Computed values

At the DFT-LDA level, parallel-stacked bilayer MoS₂ in AbA BcB registry (at -2% biaxial strain, sites lettered from the bottom, anions in capitals) (remark: not checked against measurements) shows a valence-band maximum (VBM) vs. vacuum above the slab of -5.833 eV and a conduction band minimum relative to the top vacuum level of -4.526 eV.

At the GGA-PBEsol level, a perovskite cell of 8 BaTiO₃ units with 5 of its titanium atoms replaced by tin (one quasi-random cell, stress-free, space group Amm2, pseudocubic axes a ≤ b ≤ c, single domain at 0 K and fixed strain) (remark: the same calculation in r2SCAN+rVV10 missed its lab check) shows an average total (electronic + ionic) dielectric constant of 28.1, a static dielectric constant along a of 30.2, a static κ along the b axis of 27.0 and a static relative permittivity along the c axis of 27.0.